Simulation summary

compound	symmetry	method	result
MoFeP	#11	DFT-r2SCAN	Mo 4d PDOS per atom integrated over occupied states 5.4; molybdenum 4d band centre (filled states only, Fermi level at zero) -3.17 eV; Fe 3d PDOS per atom integrated over occupied states 7.0; iron 3d band centre (filled states only, Fermi level at zero) -2.22 eV; P 3p PDOS per atom integrated over occupied states 3.5; phosphorus 3p band centre (filled states only, Fermi level at zero) -5.74 eV
Cs2TlVOF5	#107	r2SCAN+U	ΔHf -2.82 eV atom⁻¹
Ag2ZnP2S6	#15	r2SCAN+rVV10	average electron effective mass 0.33 m0
La6PtAu5	#71	DFT-r2SCAN	La-5d N(EF) per eV per La atom 0.95; La-4f N(EF) per eV per La atom 0.13; Pt-5d N(EF) per eV per Pt atom 0.20; Au-5d N(EF) per eV per Au atom 0.10
NiCrTeO6	#163	r2SCAN+U	mean Ni Bader volume 9.3 Å^3; mean Cr Bader volume 6.7 Å^3; mean Te Bader volume 8.5 Å^3; mean O Bader volume 11.8 Å^3
BaLaBiNiO6	#1	r2SCAN+U	compression modulus 130 GPa
C9H12F9OP	#161	r2SCAN+rVV10	atomic volume 9.7 Å³ per atom
Ag2TeSeS2	Cc	DFT-r2SCAN	modulus of rigidity 11.7 GPa; Young modulus 30.9 GPa; lateral contraction ratio ν 0.32; crystallographic density Dx 5.50 g/cc; incompressibility K 24.4 GPa; universal anisotropy 2.2
Ba3HoRu2O9	#194	DFT-r2SCAN	compression modulus 133 GPa
RhRuF6	#148	DFT-r2SCAN	electron DOS effective mass 19 m0; conduction band effective density of states Nc at 300 K 2e+21 cm^-3; energy separation to the next conduction band of the same spin 0.38 eV; hole effective mass mp* 4.8 m0; mh* (DOS) 8.4 m0; valence band effective density of states Nv at 300 K 6.1e+20 cm^-3
SrNiIO6	#5	DFT-r2SCAN	magnetic moment at the Ni site 0.86 Bohr magnetons
Cs2RuI2F4	#12	r2SCAN+rVV10	saturation magnetization 0.094 T